1. TiWO5 (Amm2), +3% strain applied along the [001] axis: r2SCAN computed band gap E_g 0.0 eV
2. KNbO3 (Pm-3m), +1.5% biaxial strain in the (001) plane: HSE06@PBE (remark: doubtful: a single step from semilocal orbitals may not be sound here) computed band gap E_g 3.3 eV
3. BaPbZr2O6 (P4/mmm), -1.6% strain applied along the [001] axis: RPBE computed band gap E_g 3.5 eV
4. GeSiC2 (P3m1), +2.4% biaxial strain in the (11-20) plane: HSE06 computed band gap E_g 2.9 eV
5. Cs4HfSnCl12 (R-3m): HSE06@PBE computed band gap E_g 4.3 eV
6. ordered Ge0.3Si0.7 (Imm2), P = 6 GPa: PBEsol0 computed band gap E_g 1.5 eV [measured: Ge0.3Si0.7 (alloy, amorphous): optical gap 1.5 eV (film, hydrogenated (a-SiGe:H), Tauc plot)]
7. LaPdRuSn2 (I-4m2), -0.8% strain applied along the [001] axis: PBE computed band gap E_g 0.0 eV
8. platinum disulfide (P6_3mc): HSE06@PBE computed band gap E_g 1.1 eV [measured: PtS2 (P-3m1): band gap 0.95 eV]
9. cubic BaTiO3 (Pm-3m), at 3 GPa: PBE computed band gap E_g 1.7 eV [measured: BaTiO3 (Pm-3m) at ambient pressure: band gap 3.41 eV (thermal gap from high-temperature equilibrium conductivity (above 600 C), conductivity minimum vs PO2)]
10. MnFeNi2 (C2/m), +2% strain applied along the [100] axis: PBEsol (remark: not the ground state) computed band gap E_g 0.0 eV
11. Pb2SnTiO6 (Pmm2): GW (G0W0 from PBE) computed band gap E_g 3.3 eV
12. Lu2Ge2O5 (P-3m1), P = 2 GPa: PBE0@PBE computed band gap E_g 2.2 eV